First-principles data

## molybdenite (MoS2) [No. 194], point defect H_i, 2H polytype, lattice fixed to experiment, defect charge -1, point group Cs
r2SCAN results
bond length H-S (at the defect): 1.434 Å
net spin moment: 0 μB